{"compound": "IrO4Ti", "space_group": "Pmmm", "system": "neutral iridium vacancy (V_Ir) (site 2 of 2), periodic cell with 24 atoms", "method": "PBE", "mean radial shift ⟨Δr⟩ of the defect's first neighbours (negative if inward) [Å]": 0.177, "maximum change in position of a host atom [Å]": 0.245}
{"compound": "Ba2NbO6Y", "space_group": "Fm-3m", "system": "(110) slab, t_film = 9.0 Å", "method": "LAK", "remark": "doubtful: it includes the strain energy of another functional's geometry", "surface energy [J m⁻²]": 1.5}
{"compound": "triclinic P4Ru", "system": "(010) slab, t_film = 13.2 Å", "method": "PBEsol", "conduction band minimum below the vacuum level [eV]": 5.1}
{"compound": "S3SeW2", "space_group": "Pmc2_1", "system": "ultrathin sheet, 2L", "method": "HSEsol", "calculated VBM–CBM gap [eV]": 1.8}